ZrNbMn2 (Fm-3m), Ta substituting for Nb, 1 in 8
functional: BEEF-vdW
density of states within about 0.4 eV of the Fermi level: 0.883 states/eV per atom
spin polarisation near the Fermi level: -24.13 %
largest spin moment on one atom: 0.380 μB

ordered Zr₀.₅Ti₁.₅Mn (P4/mmm), vanadium dopant on a Mn site, 1-in-8 replacement
functional: HSE06
density of states within about 0.4 eV of the Fermi level: 0.715 states/eV per atom
spin polarisation near the Fermi level: -31.93 %
net spin moment of the cell: 7.368 μB
largest spin moment on one atom: 3.523 μB